PBE+D3(BJ) run on ordered TiS₀.₅Se₁.₅ [#156] finished: average volume per atom = 20 Å³/atom